First-principles data

DFT-r2SCAN predicts that the double perovskite Ca2ScOsO6(100) surface (on: cation) (remark: with the H2O split) has an E_ad of H2O on a metal(loid) cation of -2.28 eV and a ΔΔE_ads(CO − H2O) at a metal/metalloid ion site of 0.64 eV.
the study of adsorption in HSE06+D4 (starting from r²SCAN's structures) gives the (100) surface of Fe2Mo3O12 (Pbcn) (slab: large) a ΔE_Cl* (HSE06+D4) of 2.02 eV, a ΔE_F* (HSE06+D4) of 2.56 eV and a chlorine adsorption energy minus fluorine adsorption energy using HSE06 with the D4 dispersion correction of -0.54 eV.
DFT-r2SCAN predicts that the rhombohedral NaSr3Be3(BO3)3F4(10-11) surface (R3m) has a surface energy per unit area of 0.76 J/m².
DFT-r2SCAN predicts that tetragonal intermetallic Ni8Pd (I4/mmm) has a formation enthalpy of 0.02 eV atom⁻¹.